According to transition-state theory on RPBE//r²SCAN+rVV10, the reaction O-Co(C5H5)* + HCOOH → O-Co(O2CH)* + CpH (co-reactant's ligand exchange; following O-H* + CoCp2 → O-Co(C5H5)* + CpH; the grafted Co is bonded to one O and one OH of the surface) on silanol-terminated SiO2(101) in the α-cristobalite structure, α_OH = 4.9 OH/nm² (single silanols only) (in-plane supercell area 1.63 nm²) (remark: r2SCAN+rVV10 missed its lab check on barriers; a lower path may exist; a spin crossing wasn't calculated; its electronic state is in doubt; the reference surface isn't in its lowest form) has a log10 of the rate constant of crossing the barrier in s⁻¹ (from the adsorbed state, 300 °C) of 7.2 and a log10 of the rate constant of crossing the barrier in s⁻¹ (from the adsorbed state, 400 °C) of 8.1.
According to transition-state theory on rev-vdW-DF2//r²SCAN+rVV10, the etch step (*N)2(*NH)SiF + HF(g) + HF(g) → (*N)2SiF2···*NH2 + HF(g) (HF adding across the Si-N back bond (to *NH), with a second HF as the proton's relay) on OH/NH-terminated β-Si3N4(0001) (6.0 OH/nm², 6.0 NH/nm²) (A_cell = 1.50 nm²) (remark: r2SCAN+rVV10 missed its lab check on barriers; a higher saddle may lie on the way; the products lie above the transition state; the surface is metastable, as it has a lower form) has a log10 of the rate constant of crossing the barrier in s⁻¹ (from the adsorbed state, 25 °C) of -1.5.
At the transition-state theory on HSE06-D3(BJ)//r²SCAN+rVV10 level, the etch step (*GeH)(*Si)2Si(OH) + H2O(g) + H2O(g) → (*GeH)(*Si)Si(OH)2 + *SiH + H2O(g) (H2O breaking the Si-Si back bond, with a second H2O as the proton's relay) on (100) surface of Si0.5Ge0.5 in the 2×1 reconstruction with one H at each end of every dimer (central Si, starting bonds to O/Si/Si/Ge = 1.66/2.35/2.36/2.47 Å, dissociation of the 2.36 Å bond, 1.22 nm² per cell) (remark: r2SCAN+rVV10 missed its lab check on barriers; one random arrangement of the alloy) shows a log10 of the rate constant of crossing the barrier in s⁻¹ (from the adsorbed state, 25 °C) of -14.4, a log10 of the rate constant of crossing the barrier in s⁻¹ (from the adsorbed state, 250 °C) of -3.6 and a log10 of the rate constant of crossing the barrier in s⁻¹ (from the adsorbed state, 600 °C) of 2.1.